DFT results

## GeH$_{4}$ + AlI$_{3}$ → GeH$_{3}$I + AlHI$_{2}$ (gas-phase ligand exchange)
ωB97X-D3(BJ) results
ΔS$_{rxn}$ at 298 K and 1 bar: 26.0 J/(mol K)
zero-point energy difference (products minus reactants): -0.2 kJ mol⁻¹

## AlF$_{3}$ + SnCl$_{4}$ → AlClF$_{2}$ + SnCl$_{3}$F (gas-phase ligand exchange)
ωB97X-D3(BJ) results
ΔS$_{rxn}$ at 298 K and 1 bar: 23.4 J/(mol K)
zero-point energy difference (products minus reactants): -0.4 kJ mol⁻¹

## gas-phase protolysis Rh(hfac)(CO)2 + CH3CH(CH3)OH → Rh(CH3CH(CH3)O)(CO)2 + Hhfac, Hhfac: hexafluoroacetylacetone (enol), hfac: hexafluoroacetylacetonate
ωB97X-D3(BJ) results
ΔS$_{rxn}$ at 298 K and 1 bar: 11.1 J/(mol K)
zero-point energy difference (products minus reactants): -5.2 kJ mol⁻¹

## the gas-phase protolysis Si(CH3)2(N(CH3)2)(OH) + H2O → Si(CH3)(N(CH3)2)(OH)2 + CH4
ωB97X-D3(BJ) results
ΔS$_{rxn}$ at 298 K and 1 bar: -10.5 J/(mol K)
zero-point energy difference (products minus reactants): 2.8 kJ mol⁻¹

## gas-phase reaction Ir(iPr-amd)(chd) + NH3 → Ir(NH2)(chd) + HiPr-amd, chd: 1,3-cyclohexadiene, iPr-amd: N,N'-diisopropylacetamidinato
PBE0-D3(BJ) results
remark: not checked against measurements
entropy of reaction at 298 K and 1 bar: 54 J/(mol K)

## WH(CH$_{3}$)$_{5}$ + BH$_{3}$ → WH$_{2}$(CH$_{3}$)$_{4}$ + BH$_{2}$CH$_{3}$ (gas-phase ligand exchange)
ωB97X-D3(BJ) results
ΔS$_{rxn}$ at 298 K and 1 bar: 34.1 J/(mol K)
zero-point energy difference (products minus reactants): 1.1 kJ mol⁻¹

## formation of CoO(CH$_{2}$CHCH$_{2}$)(CO)$_{2}$ and N$_{2}$ from Co(CH$_{2}$CHCH$_{2}$)(CO)$_{2}$ and N$_{2}$O by gas-phase O-atom transfer
ωB97X-D3(BJ) results
remark: a species has a lower, rearranged form
ΔS$_{rxn}$ at 298 K and 1 bar: 23.4 J/(mol K)
zero-point energy difference (products minus reactants): -11.4 kJ mol⁻¹

## gas-phase proton-transfer reaction BCl$_{3}$ + CH$_{3}$C(O)OH → BCl$_{2}$OC(CH$_{3}$)(O) + HCl
ωB97X-D3(BJ) results
ΔS$_{rxn}$ at 298 K and 1 bar: -8.0 J/(mol K)
zero-point energy difference (products minus reactants): -10.7 kJ mol⁻¹

## gas-phase proton-transfer reaction Al(NH$_{2}$)$_{2}$Cl + NH$_{3}$ → Al(NH$_{2}$)$_{3}$ + HCl
ωB97X-D3(BJ) results
ΔS$_{rxn}$ at 298 K and 1 bar: -2.8 J/(mol K)
zero-point energy difference (products minus reactants): -11.6 kJ mol⁻¹

## gas-phase ligand exchange Ni(tmeda)Cl2 + Al(C2H5)3 → Ni(tmeda)(C2H5)Cl + Al(C2H5)2Cl, tmeda: tetramethylethylenediamine
ωB97X-D3(BJ) results
remark: a ground state's spin is unsure
ΔS$_{rxn}$ at 298 K and 1 bar: 3.7 J/(mol K)
zero-point energy difference (products minus reactants): -0.2 kJ mol⁻¹

## Co(CH$_{2}$CHCH$_{2}$)(CO)$_{3}$ + SiCl$_{4}$ → CoCl(CO)$_{3}$ + SiCl$_{3}$CH$_{2}$CHCH$_{2}$ (gas-phase ligand exchange)
ωB97X-D3(BJ) results
ΔS$_{rxn}$ at 298 K and 1 bar: 71.0 J/(mol K)
zero-point energy difference (products minus reactants): -9.9 kJ mol⁻¹

## the gas-phase oxidative addition Rh(EtCp) + CH3OH → RhH(CH3O)(EtCp)
ωB97X-D3(BJ) results
ΔS$_{rxn}$ at 298 K and 1 bar: -181.2 J/(mol K)
zero-point energy difference (products minus reactants): -0.3 kJ mol⁻¹